{"formula": "SnO2", "sg": "P63mc", "case": "2D form, number of layers: 5", "xc": "HSE06@PBE", "remark": "doubtful", "ionization potential (IP) [eV]": 9.60, "measured": "SnO2 (P42/mnm): ionisation energy = 8.6 eV"}
{"formula": "WMoIn2As2", "sg": "C2/m", "xc": "PBEsol", "minimum distance between any two atoms [Å]": 2.649}
{"formula": "Pb2SeTe", "sg": "R-3m", "xc": "PBEsol", "enthalpy of formation [eV per atom]": -0.45}
{"formula": "FeB-type TiSi", "sg": "Pnma", "case": "(010) surface plane, d_slab = 5.5 Å", "xc": "PBEsol", "N(E) within ~0.2 eV of E_F [states/eV per atom]": 0.622}
{"formula": "HfTiO4", "sg": "P21", "case": "(001) surface plane, d_slab = 5.0 Å", "xc": "PBEsol", "ionization potential (IP) [eV]": 4.68}
{"formula": "Pt5Rh3", "sg": "I4/mmm", "case": "neutral Rh vacancy (next to 10 Pt and 2 Rh), 32-atom supercell at -0.5% (001) epitaxial strain", "xc": "PBEsol", "N(E) within ~0.4 eV of E_F [states/eV per atom]": 1.545}
{"formula": "MgCd3SSe3", "sg": "R3m", "case": "(11-20) surface plane, d_slab = 6.4 Å", "xc": "RPBE", "remark": "doubtful: it includes the strain energy of another functional's geometry", "surface energy [J/m²]": 0.30}
{"formula": "MoSTe", "sg": "P-3m1", "case": "neutral Te vacancy, biaxially strained by -0.8% in the (0001) plane (ordered-cell indices), supercell of 24 atoms", "xc": "optB86b-vdW", "remark": "doubtful", "total spin magnetic moment of the cell [μB]": 0.121, "highest spin moment of any atom [μB]": 0.037}
{"formula": "CdHgS2", "sg": "P3m1", "case": "(11-20) surface, 8.3 Å film", "xc": "PBE", "remark": "doubtful: it includes the strain energy of another functional's geometry", "surface energy [J/m²]": 0.22}
{"formula": "FeMoAs2", "sg": "Pmn21", "xc": "PBE", "length of lattice vector a [Å]": 3.348, "lattice parameter b [Å]": 5.810, "length of lattice vector c [Å]": 6.343, "mass per unit volume [g/cc]": 8.120, "⟨d_NN⟩ [Å]": 2.465, "minimum distance between any two atoms [Å]": 2.458}
{"formula": "marcasite NaO2", "xc": "PBEsol", "enthalpy of formation [eV per atom]": -0.79, "measured": "NaO2 (Fm-3m): formation enthalpy = -260.2 kJ/mol (298 K)"}
{"formula": "SnPt2Te6", "sg": "P-3m1", "xc": "PBE", "N(E) within ~0.4 eV of E_F [states/eV per atom]": 0.413}
{"formula": "LiCoOSe", "sg": "R3m", "case": "(11-20) surface plane, d_slab = 4.7 Å", "xc": "PBEsol", "ionization potential (IP) [eV]": 4.35}
{"formula": "Si2CGe", "sg": "Pmn21", "case": "(100) surface plane, d_slab = 8.4 Å", "xc": "PBEsol", "remark": "doubtful: it includes the strain energy of another functional's geometry", "surface energy [J/m²]": 0.83}
{"formula": "SiSn", "sg": "R3m", "case": "neutral Si vacancy (next to 1 Si and 3 Sn), Si-rich environment, 32 atoms per supercell", "xc": "PET-OMAD-S (machine-learned potential)", "ΔE_f [eV]": 1.67}
{"formula": "InGaAlSb3", "sg": "Imm2", "case": "(100) surface plane, d_slab = 11.1 Å", "xc": "HSE06", "calculated lowest direct bandgap [eV]": 1.217}
{"formula": "zincblende CdO", "case": "(110) surface plane, d_slab = 10.8 Å", "xc": "HSE06", "calculated band-gap energy [eV]": 1.50, "measured": "bulk CdO (phase not stated): band gap = 0.84 eV (indirect)"}
{"formula": "YPtZn", "sg": "I4mm", "xc": "PBEsol", "N(E) within ~0.2 eV of E_F [states/eV per atom]": 0.446, "avg. Fermi velocity v_F [10⁵ m/s]": 5.252, "G_H [GPa]": 29.59, "Young's modulus (Voigt–Reuss–Hill average) [GPa]": 81.64, "stiffness matrix element C11 [GPa]": 135.4, "stiffness matrix element C12 [GPa]": 94.42}
{"formula": "cubic BaCl2", "sg": "Fm-3m", "case": "(111) surface plane, d_slab = 17.1 Å", "xc": "PBE0@PBE", "calculated band-gap energy [eV]": 7.36}
{"formula": "ZnSiSb2", "sg": "R3m", "case": "substitutional Ag on the Zn site, 1-in-7 replacement", "xc": "PET-OMat-S (machine-learned potential)", "remark": "doubtful: it includes the strain energy of another functional's geometry", "ΔE_sub [eV]": 0.69}
{"formula": "Hf3Si3N8", "sg": "R3", "case": "neutral N vacancy (next to 1 Si), 28-atom host supercell", "xc": "PBEsol", "calculated largest gap near E_F [eV]": 1.591, "calculated E_LUMO − E_HOMO [eV]": 0.375}
{"formula": "LiNO3", "sg": "R-3c", "case": "neutral N-on-Li antisite defect, 40-atom host supercell", "xc": "PBEsol", "total spin magnetic moment of the cell [μB]": 1.998}
{"formula": "SnSi2Ge3", "sg": "P3m1", "xc": "PBEsol", "enthalpy of formation [eV per atom]": 0.07}
{"formula": "NaAgSc2TeSe3", "sg": "Pmmm", "xc": "r²SCAN", "mass per unit volume [g/cc]": 5.343, "⟨d_NN⟩ [Å]": 2.809, "length of lattice vector a [Å]": 5.617, "lattice parameter b [Å]": 5.681, "length of lattice vector c [Å]": 5.700, "mean Te–neighbor distance (6 nearest neighbors) [Å]": 2.833}